formula & space group & system & theory & result \\
\hline
orthorhombic Ag3AsSe4 & #31 & shells: Ag 4d Se 4p & PBEsol-1/2 on Ag 4d and Se 4p & band gap in PBEsol-1/2 on Ag 4d and Se 4p 0.68 eV \\
rhombohedral Ta7V6 & #166 & - & DFT (r2SCAN) & bulk modulus 207 GPa \\
rhombohedral HgGa4As4S & #160 & - & DFT (r2SCAN) & energy of formation -0.42 eV per atom \\
triclinic Cu7GaAl4 & #2 & - & DFT (r2SCAN) & bulk modulus 138 GPa \\